- Si–H bond scission by OH⁻(aq) in the SiGe model cluster Si(GeH<sub>3</sub>)<sub>2</sub>(OH)–H, 3 further explicit waters, etchant at 1 mol/L, associative path: LC-ωPBE-D3(BJ)/SMD//B3LYP-D4 (remark: this method missed its lab check) relative Gibbs energy of the pre-reactive complex (25 °C, separated reactants as zero) -11.0 kJ mol⁻¹, relative Gibbs free energy of TS1 (Si-O bond forming and 2 H transfers, 25 °C, separated reactants set to zero) 50.5 kJ mol⁻¹, relative free energy ΔG of the adduct IM1 at 25 °C (separated reactants taken as zero) 16.6 kJ mol⁻¹, ΔG of TS2 vs. separated reactants (Si–H cleavage, 25 °C) 51.6 kJ mol⁻¹, ΔG of the second intermediate vs. separated reactants (bond broken, new group bound to the center, 25 °C) 33.2 kJ mol⁻¹, Gibbs energy ΔG of the post-reactive complex relative to the reactants at infinite separation (25 °C) -75.4 kJ mol⁻¹
- the aqueous cleavage of the Si-O bond of Si(OH)3-OB(OH)2 (a cluster model of borosilicate glass) by acid hydrolysis with H3O⁺, 3 further explicit waters, etchant at 1 mol/L, associative path: r²SCAN-D4/SMD//B3LYP-D4 (remark: this method missed its lab check; probably too high, as the hydronium must stay beside the bond) relative Gibbs energy of the pre-reactive complex (25 °C, separated reactants as zero) 24.6 kJ mol⁻¹, Gibbs free energy of the first transition state (Si-O bond formation and H transfer) relative to the separated reactants at 25 °C 76.7 kJ mol⁻¹, Gibbs free energy of the intermediate (adduct) relative to the separated reactants at 25 °C 66.2 kJ mol⁻¹, Gibbs free energy of TS2 (Si–O bond cleavage with H transfer) relative to the separated reactants at 25 °C 74.3 kJ mol⁻¹, Gibbs energy ΔG of the post-reactive complex relative to the reactants at infinite separation (25 °C) 29.0 kJ mol⁻¹